Simulation summary

r2SCAN run on Zr-Rh compound Zr₃Rh [Cmcm] finished: mean atoms-in-molecules (AIM) charge on Zr = 0.72 e, mean atoms-in-molecules (AIM) charge on Rh = -2.16 e
r2SCAN run on scandium gallium silicide Sc₂GaSi [Amm2] finished: mean atoms-in-molecules (AIM) charge on Sc = 1.49 e, mean atoms-in-molecules (AIM) charge on Ga = -1.34 e, mean atoms-in-molecules (AIM) charge on Si = -1.65 e
r²SCAN+rVV10 run on strontium arsenide Sr₄As₃ [Pbam] finished: mean atoms-in-molecules (AIM) charge on Sr = 1.38 e, mean atoms-in-molecules (AIM) charge on As = -1.84 e
r2SCAN run on yttrium silver gallium sulfide YAg₂GaS₄ [P1] finished: mean atoms-in-molecules (AIM) charge on Ag = 0.41 e, mean atoms-in-molecules (AIM) charge on Y = 2.02 e, mean atoms-in-molecules (AIM) charge on Ga = 1.30 e, mean atoms-in-molecules (AIM) charge on S = -1.04 e
r²SCAN+rVV10 run on Pr2(C2O4)3·6H2O [P-1] finished: mean atoms-in-molecules (AIM) charge on Pr = 2.37 e, mean atoms-in-molecules (AIM) charge on H = 0.64 e, mean atoms-in-molecules (AIM) charge on C = 1.76 e, mean atoms-in-molecules (AIM) charge on O = -1.27 e
r2SCAN run on HfGeSi [Cmcm] finished: mean atoms-in-molecules (AIM) charge on Hf = 1.49 e, mean atoms-in-molecules (AIM) charge on Ge = -0.88 e, mean atoms-in-molecules (AIM) charge on Si = -0.60 e
r²SCAN+U+rVV10 run on cesium sodium nickel chloride Cs₂NaNiCl₆ [P3̄m1] finished: mean atoms-in-molecules (AIM) charge on Cs = 0.88 e, mean atoms-in-molecules (AIM) charge on Na = 0.86 e, mean atoms-in-molecules (AIM) charge on Ni = 1.16 e, mean atoms-in-molecules (AIM) charge on Cl = -0.63 e
r2SCAN run on Ca-Ni compound Ca₃Ni₂ [R3̄] finished: mean atoms-in-molecules (AIM) charge on Ca = 1.19 e, mean atoms-in-molecules (AIM) charge on Ni = -1.76 e
r²SCAN+U run on thallium chromium tin fluoride Tl₂CrSnF₆ [Pmmn] finished: mean atoms-in-molecules (AIM) charge on Tl = 0.85 e, mean atoms-in-molecules (AIM) charge on Cr = 1.60 e, mean atoms-in-molecules (AIM) charge on Sn = 1.58 e, mean atoms-in-molecules (AIM) charge on F = -0.81 e
r²SCAN+U+rVV10 run on cesium calcium copper chloride CsCa₃Cu₄Cl₁₂ [R32] finished: mean atoms-in-molecules (AIM) charge on Cs = 0.88 e, mean atoms-in-molecules (AIM) charge on Ca = 1.60 e, mean atoms-in-molecules (AIM) charge on Cu = 0.74 e, mean atoms-in-molecules (AIM) charge on Cl = -0.72 e
r2SCAN run on Ni2PdSi2 [C2/m] finished: mean atoms-in-molecules (AIM) charge on Ni = -0.30 e, mean atoms-in-molecules (AIM) charge on Pd = -0.39 e, mean atoms-in-molecules (AIM) charge on Si = 0.50 e
r2SCAN run on Ag₃Rh(PO₄)₂ [C2/m] finished: mean atoms-in-molecules (AIM) charge on Ag = 0.72 e, mean atoms-in-molecules (AIM) charge on Rh = 1.54 e, mean atoms-in-molecules (AIM) charge on P = 3.85 e, mean atoms-in-molecules (AIM) charge on O = -1.42 e
r2SCAN run on YCuGa2Al [I-4m2] finished: mean atoms-in-molecules (AIM) charge on Y = 1.65 e, mean atoms-in-molecules (AIM) charge on Cu = -0.49 e, mean atoms-in-molecules (AIM) charge on Ga = -1.31 e, mean atoms-in-molecules (AIM) charge on Al = 1.46 e
r2SCAN run on Sr-Pt-Al compound Sr₃Pt₄Al₄ [Cmcm] finished: mean atoms-in-molecules (AIM) charge on Sr = 1.39 e, mean atoms-in-molecules (AIM) charge on Pt = -2.87 e, mean atoms-in-molecules (AIM) charge on Al = 1.83 e
r2SCAN run on ScZr₂NiCu₂In₃ [Amm2] finished: mean atoms-in-molecules (AIM) charge on Sc = 1.54 e, mean atoms-in-molecules (AIM) charge on Zr = 1.42 e, mean atoms-in-molecules (AIM) charge on Ni = -0.91 e, mean atoms-in-molecules (AIM) charge on Cu = -1.18 e, mean atoms-in-molecules (AIM) charge on In = -0.37 e
r2SCAN run on Ca-Pd-Zn compound CaPdZn [C2/m] finished: mean atoms-in-molecules (AIM) charge on Ca = 1.37 e, mean atoms-in-molecules (AIM) charge on Pd = -1.15 e, mean atoms-in-molecules (AIM) charge on Zn = -0.22 e
r²SCAN+U+rVV10 run on sodium manganese chloride Na₂MnCl₆ [R3̄] finished: mean atoms-in-molecules (AIM) charge on Na = 0.89 e, mean atoms-in-molecules (AIM) charge on Mn = 1.66 e, mean atoms-in-molecules (AIM) charge on Cl = -0.57 e
r²SCAN+rVV10 run on C13H19ClO3 [P21] finished: mean atoms-in-molecules (AIM) charge on C = 0.23 e, mean atoms-in-molecules (AIM) charge on H = 0.03 e, mean atoms-in-molecules (AIM) charge on O = -1.13 e, mean atoms-in-molecules (AIM) charge on Cl = -0.32 e
r2SCAN run on La-Pd-Cu compound LaPd₄Cu₂ [I4/mmm] finished: mean atoms-in-molecules (AIM) charge on La = 1.58 e, mean atoms-in-molecules (AIM) charge on Pd = -0.45 e, mean atoms-in-molecules (AIM) charge on Cu = 0.11 e
r²SCAN+rVV10 run on Ag3CdCl8 [C2/m] finished: mean atoms-in-molecules (AIM) charge on Ag = 0.84 e, mean atoms-in-molecules (AIM) charge on Cd = 1.21 e, mean atoms-in-molecules (AIM) charge on Cl = -0.46 e
r2SCAN run on Mn2PdCuSb2 [R3m] finished: mean atoms-in-molecules (AIM) charge on Mn = 0.89 e, mean atoms-in-molecules (AIM) charge on Pd = -0.91 e, mean atoms-in-molecules (AIM) charge on Cu = -0.39 e, mean atoms-in-molecules (AIM) charge on Sb = -0.24 e
r2SCAN run on Ti-Nb-Mo compound Ti₂NbMo₂ [R3̄m] finished: mean atoms-in-molecules (AIM) charge on Ti = 1.06 e, mean atoms-in-molecules (AIM) charge on Nb = 0.18 e, mean atoms-in-molecules (AIM) charge on Mo = -1.15 e
r2SCAN run on calcium tin germanide CaSnGe [Cmcm] finished: mean atoms-in-molecules (AIM) charge on Ca = 1.37 e, mean atoms-in-molecules (AIM) charge on Sn = -0.38 e, mean atoms-in-molecules (AIM) charge on Ge = -0.99 e
r2SCAN run on Gd-Co-Al compound GdCoAl₅ [P4/mmm] finished: mean atoms-in-molecules (AIM) charge on Gd = 1.03 e, mean atoms-in-molecules (AIM) charge on Co = -3.90 e, mean atoms-in-molecules (AIM) charge on Al = 0.57 e
r2SCAN run on Mg-Ni-In compound MgNi₂In₂ [P3̄m1] finished: mean atoms-in-molecules (AIM) charge on Mg = 1.56 e, mean atoms-in-molecules (AIM) charge on Ni = -0.87 e, mean atoms-in-molecules (AIM) charge on In = 0.09 e
r2SCAN run on Mg2IrAl3 [R-3m] finished: mean atoms-in-molecules (AIM) charge on Mg = 1.59 e, mean atoms-in-molecules (AIM) charge on Ir = -5.40 e, mean atoms-in-molecules (AIM) charge on Al = 0.74 e
r2SCAN run on Pd-Ga-Al compound PdGa₆Al [C2/m] finished: mean atoms-in-molecules (AIM) charge on Pd = -1.05 e, mean atoms-in-molecules (AIM) charge on Ga = -0.06 e, mean atoms-in-molecules (AIM) charge on Al = 1.44 e
r2SCAN run on In-Ga compound In₂Ga [C2/m] finished: mean atoms-in-molecules (AIM) charge on In = 0.05 e, mean atoms-in-molecules (AIM) charge on Ga = -0.11 e
r²SCAN+rVV10 run on C₁₆H₁₀O₁₀Zn₂ [P1̄] finished: mean atoms-in-molecules (AIM) charge on Zn = 1.40 e, mean atoms-in-molecules (AIM) charge on H = 0.30 e, mean atoms-in-molecules (AIM) charge on C = 0.42 e, mean atoms-in-molecules (AIM) charge on O = -1.26 e
r2SCAN run on Pd-Zn compound Pd₇Zn₃ [C2/m] finished: mean atoms-in-molecules (AIM) charge on Pd = -0.23 e, mean atoms-in-molecules (AIM) charge on Zn = 0.54 e
r2SCAN run on palladium gallium germanide Pd₈Ga₂Ge [C2/m] finished: mean atoms-in-molecules (AIM) charge on Pd = -0.24 e, mean atoms-in-molecules (AIM) charge on Ga = 0.68 e, mean atoms-in-molecules (AIM) charge on Ge = 0.54 e
r²SCAN+rVV10 run on C₁₃H₉CdN₅S₅ [P1̄] finished: mean atoms-in-molecules (AIM) charge on Cd = 1.24 e, mean atoms-in-molecules (AIM) charge on C = 0.27 e, mean atoms-in-molecules (AIM) charge on N = -1.38 e, mean atoms-in-molecules (AIM) charge on H = 0.16 e, mean atoms-in-molecules (AIM) charge on S = 0.13 e